{"compound": "substitutional Sc on Al sites at the Al3Sc(111)/O-terminated α-quartz SiO2(0001) coincidence interface", "system": "Al replaced by an antisite 0.3 Å from the interface, coverage one antisite per 0.87 nm², 3 and 4 surface cells matched, relative rotation 30°, SiO2 strained 1.7% and 1.7%", "method": "r2SCAN", "remark": "not checked against measurements; an idealized interface, with no sites tried inside the SiO2; the partner has distorted; a lower structure may exist", "ΔE_seg from a substitutional site in bulk Al3Sc (negative = attractive) [eV]": -2.00}